- hydroxylated bixbyite In2O3(111), with 3.4 bridging OH per nm², reaction O-InMe2* + N2O → O-InMe(OMe)* + N2 (oxidant's insertion; following O-H* + InMe3 → O-InMe2* + CH4; the grafted In is bonded to one O and one OH of the surface), 1.78 nm² cell: r2SCAN+rVV10 zero-point correction to the activation barrier (from the adsorbed state) -0.11 eV, zero-point correction to the transition-state energy (relative to the separated reactants) -0.08 eV, zero-point correction to the adsorption energy before reaction 0.03 eV, zero-point correction to the reaction energy (from the separated reactants to the separated products) 0.00 eV
- amorphous In-Ga oxide (In:Ga = 1:5), O atom (of a hydroxyl; neighbours Ga at 1.91 Å (which has 4 O), Ga at 1.95 Å (5 O); H at 0.992 Å; 0.99 Å from the defect) at interstitial H (charge +1; as a hydroxyl; nearest metals Ga at 2.3 Å, Ga at 2.5 Å, Ga at 2.6 Å, Ga at 2.7 Å and Ga at 2.9 Å): HSE06 ΔSCF on r2SCAN geometries (remark: a learned potential made the glass; without the cell's charged background, about 0.2 eV higher per unit of positive charge) core-level O 1s binding-energy shift (relative to its element's mean in the defect-free film) 1.60 eV
- amorphous oxide with a metal composition of In:Ga:Zn = 5:1:6, O atom (bonded to 1 In and 3 Zn; 3.04 Å from the defect) at interstitial H (charge +1; as a hydroxyl; nearest metals Zn at 2.5 Å, Zn at 2.5 Å, Zn at 2.5 Å, Zn at 2.6 Å and Zn at 2.8 Å): r2SCAN (remark: such values missed their lab check; a learned potential made the glass; includes a lasting rearrangement of the glass) quadrupole coupling C_Q of ¹⁷O -1.25 MHz, field-gradient asymmetry η 0.31
- wurtzite-type GaN containing 4.17 at.% substitutional arsenic on an anion basis, Ga₄₈N₄₆As₂ periodic cell, no epitaxial constraint, relaxed lattice: r2SCAN+rVV10 (remark: this method missed its lab check) optical permittivity perpendicular to c 5.70, optical permittivity along c 5.97
- electron-impact fragmentation of WI₆ gas into the cation WI₅⁺ and the atomic anion I⁻: CCSD(T)//ωB97X-D3(BJ) (remark: not checked against measurements; some of this molecule's thresholds have a large triples correction; a ground state's spin is unsure; the neutral has a lower form) thermochemical threshold energy at 0 K 5.38 eV
- bare monoclinic ZrO2(-111), Br atom (in Br3Si; bonded to Si; one of 2 alike) of reacted SiBr4 (split into Br3Si (on O and Zr) and Br (on Zr)), coverage 0.75 per nm²: r2SCAN+rVV10 (remark: other products may be lower) bond length Br-Si 2.18 Å, height above the adsorbate-free surface's top heavy atom 3.0 Å
- gaseous Pt(MeCp)(CH3)(OH)2: ωB97X-D3(BJ) dipole moment 4.47 D
- (0 1 0)-oriented hafnium oxide surface (space group Pca2₁), polar orthorhombic structure, axes b < c < a, 20.1 Å slab, relaxed in the 1×1 cell, cut between atomic planes 0.71 Å apart, with O outermost on both sides: r2SCAN (remark: may be a surface state) depth of the highest filled level below the vacuum level 7.41 eV
- V_O–H complex near the Si(001)/HfO₂ interface, interface 1 (upper Si(001) against HfO₂) + 1.1 Å into a-HfO₂: HSE06 (remark: one site in one model; its depth differs with its charge) net spin moment (charge state -1) 0.00 μB, length of the H atom's shortest bond, to Si (charge state -1) 1.774 Å, intrinsic atomic orbital (IAO) charge of the H atom (charge state -1) -0.23 e
- alpha-Al2O3 (space group R-3c), Hf on Al's site next to Zr on Al's site, in its lowest form at each charge: r2SCAN (remark: not checked against measurements) lowest principal value of the elastic dipole (positive if it expands the crystal) (charge 0) 25.7 eV, middle principal value of the elastic dipole (positive if it expands the crystal) (charge 0) 41.7 eV, highest principal value of the elastic dipole (positive if it expands the crystal) (charge 0) 41.7 eV
- otherwise hydrogen-terminated Si(110) surface, band of the Ge-Si stretch of SiH bonded to two Cl and Ge (one mode per cell) at the reacting site after the step SiHCl3(g) → SiHCl2* + Cl* (at two bonded surface atoms (bare Ge and bare Ge)), A_cell = 1.3 nm²: PBEsol (remark: the product may have lower forms) mean length of the stretching bonds 2.404 Å
- W(CO)6 adsorbed on hydroxylated rutile SnO2(110), with 4.7 terminal OH and 4.7 bridging OH per nm², coverage 0.78 per nm², intact: r2SCAN+rVV10 net Bader charge on the adsorbate -0.01 e, vacuum level shift on adsorption -0.05 eV
- amorphous oxide with a metal composition of In:Ga:Zn = 3:1:1, O atom (bonded to 3 In and 1 Ga; 3.89 Å from the defect) at interstitial H (charge -1; as a hydroxyl; nearest metals In at 2.3 Å, Zn at 2.3 Å, Zn at 2.6 Å, In at 2.7 Å and In at 2.8 Å): LAK on r2SCAN geometries (remark: such values missed their lab check; a learned potential made the glass; it may ionize in a larger cell; metals trap two of the electrons, and in HSE06 such forms are almost never as stable as charge +1) quadrupole coupling C_Q of ¹⁷O 2.13 MHz
- Ir(111) covered by a quarter monolayer of fcc-hollow O in a (2×2) structure, band of the rock of CH2 bonded to C and Ir (mixed with the skeletal bend at C bonded to three C and Pt; one mode per cell) at the reacting site after the step Pt(MeCp)Me3 → C9H15Pt* + H* (Pt(MeCp)Me3 dissociates at a C-H bond of the ring's methyl), A_cell = 1.0 nm²: rev-vdW-DF2 (remark: not checked against measurements; the product may have lower forms; less sure, as it couples to atoms that were held) infrared intensity (per cell, field normal to the surface) 0.1 km/mol
- amorphous indium-zinc oxide (1:5 In:Zn), O atom (neighbours Zn at 1.92 Å (which has 4 O), Zn at 1.95 Å (3 O), Zn at 2.04 Å (4 O), Zn at 2.08 Å (4 O); 3.32 Å from the defect) at an O vacancy (charge 0; the missing O was bonded to 1 In and 3 Zn; nearest metals Zn at 1.7 Å, In at 1.8 Å, Zn at 2.1 Å, Zn at 2.2 Å and Zn at 3.2 Å), broadening of 1 eV, energy axis shifted so the ZnO peak matches experiment: r2SCAN with a full core hole (remark: not checked against measurements; a learned potential made the glass; includes a lasting rearrangement of the glass) peak cross-section of the O K-edge absorption (1st of 2 peaks) 1.01 Mb, peak cross-section of the O K-edge absorption (2nd of 2 peaks) 0.50 Mb
- Al_Ga accompanied by added F near the interface of an a-SiO₂ layer on a-InGaZnO₄ (model #2), d_int = 4.1 Å (in a-InGaZnO₄, from interface #1): HSE06 (remark: one site in one model; a metastable level; the glass itself may hold the carrier; includes a wider rearrangement of the stack; involves a charge at which the stack's own anions bond to each other; this method missed its lab check) transition level above valence band of amorphous InGaZnO4 (+1/0) 1.75 eV